Computed values

Calculations on Ba4FeNiO8 (Pc) with r²SCAN+rVV10 yield a DOS near E_F (about ±0.4 eV) of 0.234 states/eV per atom, a spin polarisation near the Fermi level of 86.58 % and a largest single-site spin moment (m_max) of 2.691 μB.
Calculations on the (11-20) facet of AlIn2PSb2 (P3m1, trigonal) (slab thickness = 8.7 Å) with LDA yield a CBM depth below vacuum of 4.15 eV.
Calculations on Cd substituting for Al (site 1 of 2) in ScInAl2O6 (R3) (1 in 8) with GGA-PBEsol yield a largest single-site spin moment (m_max) of 0.089 μB.
Calculations on a sheet of InGa5Te6 (Cm) (2 layers) with HSE yield a calculated minimum direct band gap of 1.871 eV.
With GGA-PBEsol, we obtain for a neutral Cl interstitial in rock-salt AgCl (Fm-3m) (32-atom cell) a maximum host-atom displacement Δr_max of 0.838 Å.
Calculations on a 2D slab of BiSbSeTe2 (Pm, monoclinic) (1 monolayer) with HSE yield a calculated minimum direct band gap of 1.474 eV.
With r²SCAN, we obtain for C2HfSi2Zr3 (Pm, monoclinic) an average volume per atom of 14.5 Å³ per atom.
As measured, bulk W2C (orthorhombic, Pbcn) has a band gap of 0 eV (metallic, no gap). Calculations on the (001) surface of W2C (Pbcn) (5.2 Å film) with r²SCAN+SOC yield a calculated band gap of 0.00 eV.
Calculations on a 2D slab of MoReS4 (Pm, monoclinic) (1 monolayer) with PBE+D3(BJ) yield a ⟨d_NN⟩ of 2.389 Å, a height difference Δz between the highest and lowest atoms of 3.306 Å, a unit-cell parameter a of 3.100 Å and a b-axis lattice constant of 5.493 Å.
Calculations on the (11-20) facet of CoGe2NiSi2 (R3m, rhombohedral) (slab thickness = 7.8 Å) with GGA-PBE yield a DOS near E_F (about ±0.2 eV) of 0.432 states/eV per atom.
With GGA-PBE, we obtain for the neutral S_{As} defect in a sheet of AsSSbTe2 (+1.5% in-plane biaxial strain, 35-atom supercell, referenced to the pure elements) (remark: doubtful: it includes the strain energy of another functional's geometry) a formation energy of 0.96 eV.
With PET-OMAD-S (machine-learned potential), we obtain for the Zn_{Cd} defect in rock-salt CdS (Fm-3m, cubic) (1 of 16 replaced) a substitution energy of 0.14 eV.
With HSEsol, we obtain for the (11-20) facet of Mg3P2 (P-3m1, trigonal) (slab thickness = 10.3 Å) an ionisation energy of 4.79 eV.
Calculations on a neutral V vacancy in TiVC2 (R-3m) (28-atom cell, from the pure elements) with revPBE (remark: doubtful: it includes the strain energy of another functional's geometry) yield a formation energy of 6.22 eV.
With SevenNet-0 (machine-learned potential), we obtain for C3Hf2Ti (Immm, orthorhombic) a G_H of 148.6 GPa, a Hill-averaged Young's modulus of 373.1 GPa, a Poisson's ratio (Voigt–Reuss–Hill average) of 0.255, a longitudinal sound speed in the polycrystalline material of 6.630 km/s, a polycrystalline transverse sound velocity of 3.800 km/s and a Debye temperature Θ_D from the average sound velocity of 551.2 K.
With GGA-PBEsol, we obtain for the (11-20) facet of Ag2BaGa (R-3m, rhombohedral) (slab thickness = 4.6 Å) a vacuum work function of 3.14 eV.
Calculations on the (100) facet of Na3PSe4 (P-42_1c, tetragonal) (slab thickness = 11.1 Å) with GGA-PBE yield a ⟨d_NN⟩ of 2.515 Å, a film thickness (nucleus to nucleus) of 10.24 Å and a shortest interatomic distance of 2.212 Å.
Measurements on undoped O2Ti (brookite, Pbca) find a band gap of 3.2 eV (direct). Calculations on the Sb_{Ti} defect in brookite O2Ti (Pbca, orthorhombic) (1 of 16 replaced) with HSE yield a calculated max. energy gap near E_F of 3.525 eV, a calculated E_LUMO − E_HOMO of 0.105 eV and a largest single-site spin moment (m_max) of 0.121 μB.
With GGA-PBE, we obtain for the (110) facet of MoNiSi (F-43m, cubic) (slab thickness = 5.9 Å) a vacuum work function of 4.43 eV.
As measured, the (001) surface of Mo (Im-3m) has a work function of 4.53 eV (bcc, single crystal, (001) face). Calculations on the (001) surface of Mo (Im-3m) (9.5 Å film) with r²SCAN yield a vacuum work function of 3.77 eV.
With MACE-MPA-0 (machine-learned potential), we obtain for Ge2HfO8Si (Pm, monoclinic) an average volume per atom of 10.0 Å³ per atom.
Calculations on the (001) facet of Bi4Ni3 (C2/m, monoclinic) (slab thickness = 5.4 Å) with r²SCAN+rVV10 yield a vacuum work function of 4.03 eV.
With r²SCAN+SOC, we obtain for PaPt3 (P6_3/mmc, hexagonal) (remark: doubtful: it includes the strain energy of another functional's geometry) an E_form of -1.08 eV/atom.
Calculations on NaO3RbTi (C2/c, monoclinic) with LDA+U yield a CBM effective mass of 2.35 m₀.